Calculated properties

Within MS2, zinc-blende SnC in F-43m (remark: doubtful: it includes the strain energy of another functional's geometry) is found to have an energy of mixing from C and Sn in the Fd-3m structure of 740.8 meV/atom.